Within ωB97M-V//ωB97X-D3(BJ), InBr₂I⁻(g) → InBr₂(g) + I⁻(g) (remark: not checked against measurements) is found to have a ΔE_diss(0 K) of 2.04 eV.
The reaction In(hfac)2* + Hhfac(g) → In(hfac)3* + H* (on O) at a top In atom (originally bonded to 5 O) on bare bixbyite In2O3(111) (1.78 nm² cell) was studied in ωB97M-V//r2SCAN+rVV10 (remark: not checked against measurements; a state may be metastable; crowded by its periodic images), where its energy of reaction for ligand uptake equals -1.44 eV.
Within HSE06 (partly with r2SCAN force constants) + T-matrix and Boltzmann transport, La(Hf) in monoclinic HfO₂ in P2₁/c (q = -1, without scattering by free carriers, defect density 1e20 cm^-3, a < b < c setting) (remark: the same calculation in r2SCAN missed its lab check on dopants that give free carriers; the defect's scattering is probably a little low; the host's anharmonic force constants fit less well than usual) is found to have a lattice thermal conductivity along the a axis at 300 K of 11.2 W/(m·K), a phonon thermal conductivity in the b direction at 300 K of 12.0 W/(m·K) and a κ_ph (⊥ ab, T = 300 K) of 9.48 W/(m·K).
Within r2SCAN on HSE06 geometries, C on O's site next to C on Si's site in alpha-quartz SiO2 in P3221 (charge -1, spin 1/2, about C1 symmetry, nucleus: Si with 3 O at 1.63 to 1.66 Å and 1 C at 1.85 Å, 1.85 Å from the atom with the most spin) (remark: this charge is never the stable one) is found to have an integrated spin magnetization in the atom's Voronoi volume of 0.025 electrons.
Within DD-PBE0, interstitial O₂ in an amorphous In–Ga–Zn oxide with atomic ratio In:Ga:Zn = 4:1:1 (site by a void, relaxed structure for q = 0: triplet O₂, zero metal coordination on each O) (remark: a learned potential made the glass; not checked against measurements, and a related check on crystals missed; one site in one model) is found to have a charge-state transition level (0/-2) under the CBM of 0.87 eV, a charge-state transition level (0/-1) under the CBM of 0.73 eV and a charge-state transition level (-1/-2) under the CBM of 1.02 eV.
Within ωB97M-V//ωB97X-D3(BJ), the gas-phase insertion MoH2Cp2 + SiH2 → MoH(SiH3)Cp2 (remark: this method missed its lab check on activation energies) is found to have a 298 K activation enthalpy for the singlet channel measured from the separated-reactant asymptote of -65.0 kJ mol⁻¹.
Within PBEsol, the band of the wag of NH2 bonded to Al and N (one mode per cell) at the reacting site after the step N2H4(g) → N2H3* + H* (at two bonded surface atoms (bare Al and bare N)) on clean AlN(10-10) (simulation cell of 1.2 nm²) (remark: the product may have lower forms) is found to have a harmonic vibrational wavenumber ν̃ of 1155 cm-1.
Within r²SCAN, an O atom (bonded to 2 In and 1 Ga; 3.61 Å from the defect) at an O vacancy (charge +2; the missing O was bonded to 2 In and 1 Zn; nearest metals In at 2.2 Å, Ga at 2.4 Å, Zn at 2.7 Å, Ga at 3.0 Å and In at 3.0 Å) in a-InGaZnO₄ (remark: not checked against measurements; a learned potential made the glass; without the cell's charged background, about 0.2 eV higher per unit of positive charge; with the core hole its sign may differ) is found to have an initial-state O 1s binding energy relative to the average for oxygen in the defect-free film of -0.30 eV and an initial-state oxygen 1s core-electron binding energy minus that of the same atom without the defect of -0.15 eV.